DFT results

According to r²SCAN, an OH-decorated O vacancy near the interface of Si₄O₅N₂ on an Si(001) substrate (at a depth of 0.3 Å in amorphous Si₄O₅N₂ from interface 1) (remark: one site in one model; shallow levels aren't counted; a lower structure may be missing; its depth differs with its charge) has a charge state of lowest formation energy with EF at the silicon valence band edge of 0.00 e and a q(EF = EC), Si of -1 e. At the TASK level, O_i close to the Si(110)–SiO₂ boundary (interface 2, 5.7 Å into a-SiO₂, bonds to 1 H + 1 O (q = 0) and to 1 H + 1 Si (q = -2)) (remark: one site in one model; shallow levels aren't counted; the defect moves or rebonds away from this site) shows a charge state of lowest formation energy with EF at the silicon valence band edge of 0.00 e and a q(EF = EC), Si of -2 e. At the HISS level, the H-decorated O vacancy close to the interface of HfO₂ on Si(001) (a-HfO₂, 2.7 Å from interface 1 = upper Si(001) surface in contact with HfO₂) (remark: one site in one model; shallow levels aren't counted; the passivant doesn't stay bonded at the defect; a nearby site is lower; a lower state of another sort isn't counted; includes a wider rearrangement of the stack; its depth differs with its charge) shows a charge state of lowest formation energy with EF at the silicon valence band edge of 3 e and a q(EF = EC), Si of 1 e. According to r²SCAN, an O vacancy near the interface of Hf₀.₅Zr₀.₅O₂/SiO₂ on Si(001) (1.1 Å into the amorphous Hf0.5Zr0.5O2 from interface 2, the first interface of SiO2 with Hf0.5Zr0.5O2, at a site bonded to 1 Hf + 2 Zr) (remark: one site in one model; shallow levels aren't counted; a lower structure may be missing) has a charge state of lowest formation energy with EF at the silicon valence band edge of 2 e and a q(EF = EC), Si of 0.00 e. At the TASK level, interstitial H near the interface of HfO2/SiO2 on Si(001) (model 2) (0.6 Å into the Si from interface 4, the lower (001) face of Si against SiO2, bonded to 1 O at charge +1, bonded to 1 Hf + 1 Si at charge -1) (remark: one site in one model; shallow levels aren't counted; its depth differs with its charge) shows a charge state of lowest formation energy with EF at the silicon valence band edge of 1 e and a q(EF = EC), Si of -1 e. At the r²SCAN level, a near-interface Si vacancy in Al₂O₃/Si(001) (on the Si side, 4.6 Å from interface 1 (Al₂O₃ on the top (001) face of Si), site with 4 Si nearest neighbors) (remark: one site in one model; shallow levels aren't counted; the defect moves or rebonds away from this site; a nearby site is lower; a lower state of another sort isn't counted; includes a wider rearrangement of the stack) shows a charge state of lowest formation energy with EF at the silicon valence band edge of 0.00 e and a q(EF = EC), Si of -2 e. According to HSE, P on Si's site with added H near the interface of Si3N4 on Si(001) (1.2 Å into the Si from interface 1) (remark: one site in one model; shallow levels aren't counted) has a charge state of lowest formation energy with EF at the silicon valence band edge of 2 e and a q(EF = EC), Si of 0.00 e. At the r²SCAN level, a near-interface Si vacancy in Si₂N₂O/Si(001) (7.8 Å from interface 1 into the Si, bonded to 4 Si atoms) (remark: one site in one model; shallow levels aren't counted; a nearby site is lower; a lower state of another sort isn't counted) shows a charge state of lowest formation energy with EF at the silicon valence band edge of 0.00 e and a q(EF = EC), Si of -1 e.